According to DFT-HSE06, the C$_{O}$–Lu$_{Hf}$ complex in monoclinic HfO$_{2}$ in P2$_{1}$/c, No. 14 (charge 0, spin 1/2, on the O site with 3 Hf at a mean 2.08 Å, about C1 symmetry, nucleus: Hf with 7 O at 2.05 to 2.22 Å, 3.07 Å from the atom with the most spin) has an integrated spin magnetization in the atom's Voronoi volume of 0.007 electrons and an integrated d spin density inside the atomic PAW sphere of 0.006 electrons.
According to r2SCAN on HSE06 geometries, a vacancy of Si next to interstitial Li in diamond cubic Si in Fd-3m (charge +1, spin 1, about C3v symmetry, nucleus: Si with 4 Si at 2.36 to 2.37 Å, 3.69 Å from the atom with the most spin, mean of 3 alike) has an integrated spin magnetization in the atom's Voronoi volume of 0.036 electrons.
At the DD-PBE0 on HSE06 geometries level, the P$_{Si}$–Sc$_{Si}$ complex in 4H-SiC (4H polytype, charge +1, spin 1/2, on the quasi-cubic site of Si and the quasi-cubic site of Si, about C1 symmetry, nucleus: Sc with 5 C at 2.09 to 2.93 Å, part of the defect, 2.15 Å from the atom with the most spin) shows an integrated spin magnetization in the atom's Voronoi volume of 0.103 electrons.
According to DFT-HSE06, Mn$_{Si}$ in zinc-blende SiGe in F$\bar{4}$3m, No. 216 (an ordered alloy, charge -1, spin 2, about Cs symmetry, nucleus: Si with 4 Ge at 2.36 to 2.41 Å, 3.99 Å from the atom with the most spin, mean of 2 alike) (remark: may be spin-contaminated) has an integrated spin magnetization in the atom's Voronoi volume of 0.014 electrons, a s-orbital spin population in the atom's PAW sphere of 0.002 electrons and an atomic p spin population ρ$_{p}$ (PAW sphere) of 0.004 electrons.
According to r2SCAN on HSE06 geometries, Ir on Sn's site in rutile SnO2 in P42/mnm (charge +1, spin 1, about D2h symmetry, nucleus: Sn with 6 O at 2.06 to 2.08 Å, 5.87 Å from the atom with the most spin, mean of 4 alike) has an integrated spin magnetization in the atom's Voronoi volume of 0.000 electrons.
At the PBEsol on HSE06 geometries level, the P$_{Ge}$–V$_{Ge}$ complex in α-Ge (at the measured lattice, charge -2, spin 1/2, about Cs symmetry, nucleus: Ge with 4 Ge at 2.45 to 2.49 Å, 4.33 Å from the atom with the most spin, mean of 2 alike) (remark: probably depends on the cell's size; sensitive to the k-mesh) shows an integrated spin magnetization in the atom's Voronoi volume of 0.031 electrons.
According to PBEsol on HSE06 geometries, Re on Al's site in wurtzite AlN in P63mc (charge -1, spin 5/2, about C3v symmetry, nucleus: Re with 4 N at 2.09 to 2.15 Å, part of the defect and with the most spin) has an integrated spin magnetization in the atom's Voronoi volume of 3.160 electrons.
At the r2SCAN on HSE06 geometries level, Cl on O's site next to Hf on Zr's site in monoclinic ZrO2 in P21/c (charge 0, spin 1/2, on the O site with 3 Zr at a mean 2.09 Å, about C1 symmetry, nucleus: Zr with 7 O at 2.06 to 2.29 Å, 3.12 Å from the atom with the most spin) shows an integrated spin magnetization in the atom's Voronoi volume of 0.172 electrons.